Computed values

Compound; Space group; System; Method; Result
BaEu4Y; P4/mmm; on the lattice of BaEu4Ca; GGA-PBEsol; "mean NN distance 3.732 Å; mean distance between the yttrium site and the 12 closest atoms 3.724 Å"
MgHg2SSe2; Immm; on the lattice of MgCd2SSe2; r²SCAN; "mean NN distance 2.711 Å; mean distance between the mercury site and the 6 closest atoms 2.801 Å"
InTe (indium monotelluride); P-3m1; -; HSE06+D3; "mean NN distance 2.814 Å; unit-cell parameter a 4.340 Å; c 8.873 Å; mean radius of the first coordination shell around the indium site 2.782 Å"
Mn4SSe3; Cm; on the lattice of Zn4SSe3; r²SCAN; "mean NN distance 2.395 Å; mean distance between the manganese site and the 4 closest atoms 2.424 Å"